bare (10-10) facet of hexagonal wurtzite ZnO, surface Zn atom (bonded to 3 O, and to F of the adsorbate; 0.2 Å above the adsorbate-free surface's top heavy atom; one of 2 alike) beside reacted ClF3 (split into ClF2 (on O and Zn) and F (on Zn)), coverage = 0.75/nm2
functional: HSE06 ΔSCF on r2SCAN+rVV10 geometries
remark: its lab check passed, but had no case like this; its calibration, in a metal, may not carry over; other products may be lower
Zn 2p3/2 binding energy (referenced to the vacuum level of the adsorbate-free surface, calibrated to one measured line): 1027.06 eV